DFT results

1. OH-terminated α-cristobalite SiO2(101) with 4.9 single Si-OH groups per nm², gain peak (mostly the O-H stretch of OH bonded to Ru) in the infrared difference spectrum (after less before, reacting groups only, field normal to the surface, 20 cm-1 line width) of the step O-Ru(C5H5)* + H2O → O-Ru(OH)* + CpH (earlier: RuCp2 binds at O-H and loses Cp as CpH), 1.6 nm² supercell: r2SCAN+rVV10 (remark: such values missed their lab check in r2SCAN+rVV10; the product may have lower forms) vibrational frequency in the harmonic approximation 3727 cm⁻¹